DFT results

| compound | symmetry | functional | ΔE from this crystal to the lowest-energy alternative found by structure search [meV/atom] |
|---|---|---|---|
| Be2TeO5 | C2/c, #15 | a search for other structures (r2SCAN, from learned potentials' guesses) | -76 |
| CoBO3 | R-3c | a search for other structures (r2SCAN, from learned potentials' guesses) | 86 |
| BaCdSnP2 | R-3m, #166 | a search for other structures (r2SCANh, from learned potentials' guesses) | -5 |
| ZnAs | Pbca, #61 | a search for other structures (HSE06, from learned potentials' guesses) | 0.0 |
| Zn4SiAs4 | P-43m, #215 | a search for other structures (HSE06, from learned potentials' guesses) | -151 |